DFT results

| Compound | Symmetry | Method | ΔE(VB1–VB2) [eV] |
|---|---|---|---|
| K6Te2Se | Immm | r²SCAN+rVV10 | 0.00 |
| InLaBa2Te4 | P2/m | r²SCAN+rVV10 | 1.19 |
| Ti2ZnPbO6 | C2/c | r²SCAN | 0.24 |
| CaAsSe3 | P21/c | r²SCAN+rVV10 | 0.00 |